Calculations on Hf substituting for Al near the a-HfO2/a-Al2O3 interface (1.1 Å into the amorphous Al2O3 from interface 1, at a site bonded to 5 O) with HSE06 (remark: one site in one model; a metastable level; the glass itself may hold the carrier; this method missed its lab check) yield a vertical level above valence band of amorphous HfO2 (charge 0 to +1) of 3.59 eV, a relaxation energy after the vertical transition (charge 0 to +1) of 1.60 eV and a mass-weighted displacement ΔQ between the charge states (+1/0) of 5.9 amu^½ Å.